r²SCAN gives ZnTe [F-43m, No. 216] (+2.4% strain along [110], no Poisson relaxation) a ⟨d_NN⟩ of 2.660 Å, a smallest first-neighbour distance of tellurium of 2.660 Å and a longest Te–X distance (X = first-shell neighbor) of 2.677 Å.
LDA gives Pb2Hg4Se3S3 [P1] a hole effective mass (harmonic mean over directions) of 0.903 m_0.
SevenNet-l3i5 (machine-learned potential) predicts that V3Zn [Cmmm] (remark: without LO-TO splitting) has a highest-frequency Γ mode without LO–TO splitting of 295 cm⁻¹.
PET-OMat-S (machine-learned potential) predicts that Li2SnO3 [Cmmm, No. 65] ([100] axis strained uniaxially by +2.4%) has an average volume per atom of 11 Å³ per atom.